Simulation summary

| compound | symmetry | theory | fraction of the phonon thermal conductivity carried by interband tunneling at 300 K (r2SCAN BTE) [%] | ratio of κL in the most conductive direction to that in the least conductive at 300 K (Boltzmann transport, r²SCAN) | 300 K lattice thermal conductivity (LTC) in the lowest-κ direction from r2SCAN Boltzmann transport calculations [W m-1 K-1] | average phonon linewidth-to-frequency ratio at 300 K from the Boltzmann transport equation with r2SCAN [%] | isotropic average of the lattice thermal conductivity at 300 K at the r2SCAN level [W m-1 K-1] |
|---|---|---|---|---|---|---|---|
| trigonal ordered Mg0.5Zn0.5O | P3m1 | Boltzmann equation in r²SCAN | 0.24 | 1.42 | 36.08 | 0.86 | 46.2 |